Computed values

formula & space group & case & functional & remark & result \\
\hline
hexagonal La2O3 & P-3m1 & Co on La's site, net spin 3 μB at charge -1 and 2 μB at charge -2, in a metastable form at charge -2 & HSE & it has rearranged away from the named sites; such values missed their lab check & Franck–Condon energy EFC in final charge state -1, from the ground-state geometry of initial charge state -2 1.65 eV \\
elementary step *WCl₅ + *AlH₃ → *AlH₃Cl + *WCl₄ on the W(110) surface & - & - & harmonic transition-state theory on RPBE//rev-vdW-DF2 & close to its periodic image, so may depend on the cell's size; only an estimate, as no saddle converged & log10 of the site-normalized forward rate constant in s⁻¹ at unit coverages, 200 °C 10.2; log10 of the site-normalized forward rate constant in s⁻¹ at unit coverages, 300 °C 10.5; log10 of the site-normalized forward rate constant in s⁻¹ at unit coverages, 400 °C 10.7; log10 of the site-normalized backward rate constant in s⁻¹ at unit coverages, 300 °C 2.1 \\
Hf(N(CH₃)₂)4 + SiH₂Cl₂ → Hf(N(CH₃)₂)3(SiHCl₂) + HN(CH₃)₂ (silylation, gas phase) & - & - & transition-state theory with Eckart tunneling on PBE0-D3(BJ)//ωB97X-D3(BJ) & not checked against measurements; part of the path wasn't followed, so the barrier may be higher & log₁₀ of the rate coefficient in cm³ molecule⁻¹ s⁻¹ at 100 °C in the high-pressure limit -22.7; log₁₀ of the rate coefficient in cm³ molecule⁻¹ s⁻¹ at 200 °C in the high-pressure limit -21.2; log₁₀ of the rate coefficient in cm³ molecule⁻¹ s⁻¹ at 300 °C in the high-pressure limit -20.2; log₁₀ of the rate coefficient in cm³ molecule⁻¹ s⁻¹ at 400 °C in the high-pressure limit -19.5 \\
gallium(III) nitride (GaN) & - & As_N-B_Ga pair, charge +2, C1 symmetry, local vibrational mode: the highest of 8 & r²SCAN & - & change in harmonic wavenumber when the defect's boron-11 atom is replaced by boron-10 28.9 1/cm \\
tantalum mononitride (TaN) & Fm3̄m & freestanding 0.88-nm-thick (100)-oriented thin film, 4-atomic-layer film with current flowing along [001] at 300 K & r²SCAN & not checked against measurements & ballistic conductance per unit width at E − EF = -0.2 eV 14.2 G₀/nm; ballistic conductance per unit width at E − EF = -0.1 eV 14.3 G₀/nm; ballistic conductance per unit width at E − EF = +0.1 eV 14.4 G₀/nm; ballistic conductance per unit width at E − EF = +0.2 eV 14.4 G₀/nm \\
Cu(100) (clean surface) & - & Br atom (bonded to 4 Cu of the surface) of reacted HBr (split into Br (on Cu) and H (on Cu)), at a coverage of 0.99/nm² & r²SCAN on r²SCAN+rVV10 geometries & other products may be lower & Bader atomic charge q(Br) in the electronic ground state -0.47 e; atoms-in-molecules (AIM) charge on Br with the core vacancy present and its charge counted 0.00 e; change in adsorbate Bader electron population from the ground state to the core-hole state (overestimates electron transfer) 0.53 \\
Ru(0001) (clean) & - & band of the antisymmetric C-H stretch of CH2 bonded to C and Ru (one mode per cell) at the reacting site after the step Pt(MeCp)Me3 → C9H15Pt* + H* (Pt(MeCp)Me3 dissociates at a C-H bond of the ring's methyl), 1.0 nm² supercell & GGA-PBEsol & not checked against measurements; the product may have lower forms & IR intensity per cell with the field normal to the surface 0.0 km/mol \\
wurtzite ZnO & P63mc & Ag on Zn's site next to interstitial Li, charge +1, Cs symmetry, local vibrational mode: the 4th highest of 5, mostly of atoms other than the defect's Li, in a phonon gap & r²SCAN & - & fractional contribution to the mode kinetic energy from a Zn neighbour 2.43 Å away from the Li of the defect 0.02 \\
elementary step Al(dmap)(CH₃)₂* → Al(CH₃)₂* + dmap* on Ni₂Al₃(101̄1) (Al termination) & - & dmap: 1-dimethylamino-2-propoxide & harmonic transition-state theory on rev-vdW-DF2 & this method missed its lab check on barriers; the barrier may be too low, as DFT didn't follow the whole path; DFT didn't follow the whole path & log10 of the forward rate constant in s⁻¹ at 200 °C 7.7; log10 of the forward rate constant in s⁻¹ at 300 °C 8.6; log10 of the forward rate constant in s⁻¹ at 400 °C 9.2; log10 of the site-normalized backward rate constant in s⁻¹ at unit coverages, 300 °C 5.5; common logarithm of the reaction probability per molecule striking the surface from the gas at 300 °C 0.0 \\
hafnium diboride (HfB₂) & P6/mmm & interstitial W (Wᵢ) diffusion & r²SCAN & not checked against measurements; may not be converged with the cell's size; a lower path may be missing & transition-state solution energy of W, highest saddle, vs. elemental bulk W 16.20 eV \\
the reaction SiBr3I* → SiBr3* + I* on Mo/Si-terminated tetragonal MoSi2(110) & - & - & harmonic transition-state theory on rev-vdW-DF2 & this method missed its lab check on barriers; the barrier may be too low, as DFT didn't follow the whole path & log10 of the forward rate constant in s⁻¹ at 200 °C 8.9; log10 of the forward rate constant in s⁻¹ at 300 °C 9.5; log10 of the forward rate constant in s⁻¹ at 400 °C 9.9; log10 of the site-normalized backward rate constant in s⁻¹ at unit coverages, 300 °C 4.1; common logarithm of the reaction probability per molecule striking the surface from the gas at 300 °C 0.0 \\
non-crystalline Ti₄₈B₁₂N₄₀ & - & structure obtained by quenching the liquid & r²SCAN on PBEsol geometries & some light atoms bonded to each other; a learned potential made the glass & approximate relative weight of Ti states in the projected DOS at EF 90 %; approximate relative weight of B states in the projected DOS at EF 2 %; approximate relative weight of N states in the projected DOS at EF 7 % \\
stibnite Sb2S3 & Pnma & interstitial Al & r²SCAN+rVV10 with HSE06 band edges & a lower state may be missing & charge-state transition level (+3/+1) referenced to the VBM 1.03 eV; charge-state transition level (+3/+1) under the CBM 0.80 eV \\
the aqueous cleavage of the Si-O bond of Si(OH)2-O in the ring Si(OH)2O(SiH2O)3 (a cluster model of SiO2) by two HF & - & 3 further explicit waters, etchant at 1 mol/L, its parts already together, associative path & LC-ωPBE-D3(BJ)/SMD//B3LYP-D4 & this method missed its lab check; the change with temperature is unreliable & log10(k_Eyring/s⁻¹) per bond at 80 °C with 1 mol/L pre-associated etchant 2.8 \\
N on Si's site near the interface of nitrided SiO2 on Si(001) & - & 7.6 Å into the Si from interface 1 & HSE & one site in one model; shallow levels aren't counted & equilibrium charge state at EF = E_VBM of Si 1 e; q(EF = EC), Si -1 e \\
m-hafnia & - & Mg_Hf-Sc_Hf pair, spin-1/2 center with charge 0 and roughly C1 symmetry & DD-PBE0 on HSE06 geometries & - & total hafnium spin population -0.01 electrons; total magnesium spin population 0.00 electrons; total oxygen spin population 1.01 electrons; total scandium spin population 0.00 electrons \\
P on Si's site with added H near the interface of SiO2 on Si0.75Ge0.25(001) strained to Si & - & depth in Si₀.₇₅Ge₀.₂₅ = 3.5 Å, relative to interface 1 & HSE & one site in one model; this method missed its lab check & isotropic P3̄1 hyperfine coupling of the atom with the largest spin density, charge state +1 503.5 MHz \\
reaction 2 Ni(CH2CHCH2)Cp(g) + 2 SiHCl3(g) → Ni2Si(s) + 2 CpH(g) + SiCl2(g) + 3 C2H2(g) + 4 HCl(g) & - & - & ωB97M(2) with measured sublimation enthalpies and rev-vdW-DF2's formation energy of the solid & the same calculation in ωB97M-V missed its lab check & ΔH_298K for the reaction 10.73 eV \\
rutile stannic oxide & P4₂/mnm & Ga_Sn-Ta_Sn pair, charge +1, spin 1/2, about Cs symmetry, nucleus: Sn with 6 O at 2.05 to 2.09 Å, 4.86 Å from the atom with the most spin, mean of 2 alike & HSE & - & Voronoi spin population of the atom 0.000 electrons \\
amorphous In-Ga-O with In:Ga = 1:2 & - & Ga atom (bonded to 4 O; 3.72 Å from the defect) at an O vacancy (charge +2; the missing O was bonded to 1 In and 2 Ga; nearest metals Ga at 2.0 Å, Ga at 2.3 Å, In at 2.5 Å, Ga at 2.9 Å and Ga at 3.1 Å) & r²SCAN & not checked against measurements; a learned potential made the glass; without the cell's charged background, about 0.2 eV higher per unit of positive charge; with the core hole its sign may differ & Ga 1s XPS binding energy shift (initial-state approximation) referenced to the mean of all Ga sites in the defect-free film 0.15 eV; initial-state Ga 1s core-level binding energy shift relative to the same atom in the defect-free structure 0.19 eV \\
F out-diffusion at the Al/Co-terminated CoAl(110) surface & - & 3 F adatoms per cell (4.4 nm⁻²), the most weakly bound one resurfacing from its preferred site at most 2.15 Å deep to its preferred surface site while the rest remain adsorbed & r²SCAN+rVV10 on rescaled rev-vdW-DF2 geometries & not checked against measurements; the slab may have a lower magnetic state & overall activation energy (no ZPE) 0.13 eV \\
an extra Sb atom in amorphous AlN & - & charge 0, mean over cells' lowest sites & DD-PBE0 on r²SCAN geometries & not checked against measurements; a learned potential made the glass; charge or spin leaves the guest in some cells; the glass settled further in some cells & E_sol vs. isolated Sb atom 0.67 eV \\
otherwise clean AlAs(110) & - & reaction Cl* + H* → HCl(g) (recombinative desorption) at two bonded surface atoms (Al-Cl and As-H), 1.36 nm² surface cell & RPBE//r²SCAN+rVV10 & r2SCAN+rVV10 missed its lab check on barriers & Ea 1.44 eV; reverse barrier height measured from the adsorbed product state 0.18 eV; overall Ea (max. rise from any state to a later state, incl. desorption) 1.44 eV \\
nickel monosilicide (NiSi) & Pnma & vacancy-mediated Ir diffusion, at a Ni lattice site with a paired Ni vacancy, cell axes ordered b < a < c & optB86b-vdW on r²SCAN geometries & not checked against measurements & Eb(solute–vacancy), with Eb > 0 for attraction 0.10 eV \\